Simulation summary

HSE06-D3(BJ)//r2SCAN+rVV10 run on amorphous SiO2 with 4.1 OH per nm², reaction O-H* + MoO2Cl2 → O-MoO2Cl* + HCl at a full inhibitor layer of trimethoxy(propyl)silane (bound by Si(nPr)(OMe)3 + H* → SiC5H13O2* + CH4O; 2.8 per nm²), less one molecule per cell,, 1.45 nm² cell (remark: not checked against measurements; one patch of a glass that a learned potential made; the slab has a lower form) finished: apparent activation energy relative to the separated reactants = 0.01 eV, activation barrier from the adsorbed state = 0.90 eV, adsorbed-product state energy with respect to the isolated reactants = -0.72 eV, ΔE_rxn (separated reactants → separated products) = -0.33 eV